{"compound": "InAl2P3", "space_group": "Imm2", "method": "GFN1-xTB (tight binding)", "B0 [GPa]": 69}
{"compound": "AsGa4PSb2", "space_group": "Pm", "method": "DFT-PBE", "B0 [GPa]": 53}
{"compound": "AlInO3", "space_group": "R3c", "method": "MACE-MPA-0 (machine-learned potential)", "B0 [GPa]": 167}
{"compound": "CoSi2TaZr", "space_group": "I-4m2", "method": "PET-OMat-S (machine-learned potential)", "B0 [GPa]": 164}